{"formula": "rhombohedral InScTe₃", "sg": "R3m, No. 160", "xc": "r2SCAN", "shear modulus [GPa]": 14, "Young's modulus [GPa]": 35}
{"formula": "tetragonal Ru₃CoCa₂Ge₄", "sg": "P4̄m2, No. 115", "xc": "r2SCAN", "shear modulus [GPa]": 55, "Young's modulus [GPa]": 140}
{"formula": "orthorhombic AlBeNa₃Si₂O₈", "sg": "P2₁2₁2, No. 18", "xc": "r2SCAN", "shear modulus [GPa]": 52, "Young's modulus [GPa]": 128}
{"formula": "cubic Zn₃Ti₃C", "sg": "Fd3̄m, No. 227", "xc": "r2SCAN", "shear modulus [GPa]": 99, "Young's modulus [GPa]": 240}